With r²SCAN with HSE06 band edges, we obtain for fluorine substituting for oxygen in Nd2O5S2Ti2 (I4/mmm) (Wyckoff site 8g, x = 0, y = 0.5, z = 0.1) (remark: further charges may be stable) a no. of unpaired electrons for defect charge +1 of 0.00 and a no. of unpaired electrons for defect charge 0 of 1.
With r²SCAN with HSE06 band edges, we obtain for O vacancy in Li5TlO4 (P42/nmc) (site 8g at 0.25 0.64 0.02) (remark: further charges may be stable) a 0–0 transition energy for electron capture starting from charge state +1 of 1.65 eV, a lattice reorganization energy λ (e⁻ capture, initial q = +1) of 0.80 eV, a mean phonon energy of the q → q − 1 electron-capture transition with q = +1 of 52 meV, a S (Huang–Rhys, lower bound) for e⁻ capture at q = +1 of 15.5, a classical activation energy for non-radiative electron capture by a centre of charge +1 of 0.23 eV and a luminescence band maximum for radiative capture of an electron by the defect with charge +1 of 0.85 eV.